Simulation summary

Compound & Symmetry & System & Functional & Remark & Work function [eV] & measured \\
\hline
costibite cobalt antimony sulfide & - & (100) face, thickness t = 5.4 Å & r2SCAN & doubtful & 4.69 & - \\
Co-Ti compound CoTi & Pm$\bar{3}$m & (110) face, thickness t = 16.6 Å & RPBE & doubtful & 3.58 & - \\
titanium disilicide & - & thin (001)-oriented layer, t ≈ 7 Å, outermost Si atoms replaced with V & PBEsol & - & 4.42 & - \\
Sb4SSe2Te3 & - & Bi substituting for Se (6-fold site) in a sheet, 1 in 4 & HSE06 & doubtful & 5.30 & - \\
pseudobrookite-type trititanium pentoxide & - & (001) face, thickness t = 9.9 Å & r2SCAN & doubtful & 3.03 & - \\
Sc-Ag-Al compound ScAg$_2$Al & Fm$\bar{3}$m & (110) face, thickness t = 4.6 Å & PBEsol & - & 3.99 & - \\
fluorite-type CoSi2 & Fm-3m & (111) surface, 9.2 Å film & r2SCAN & - & 5.35 & CoSi2 (Fm-3m): work function = 4.62 eV (polycrystal) \\
V-Mo compound VMo$_3$ & Cmmm & (010) face, thickness t = 6.6 Å & PBE & - & 4.42 & - \\
Ru & - & (0001) film, about 9 Å thick, with Mo for the outermost Ru & PBEsol & - & 5.18 & - \\
δ′-NbN & P63/mmc & (10-10) surface, 7.6 Å film & PBE & - & 3.48 & NbN (phase not stated): work function = 3.92 eV \\
Ti$_4$CN & I$\bar{4}$m2 & (100) face, thickness t = 4.2 Å & PBEsol & - & 3.61 & - \\
B1 zirconium nitride & - & (001) face, thickness t = 20.4 Å & WC & - & 2.13 & ZrN (Fm-3m): work function = 3.9 eV \\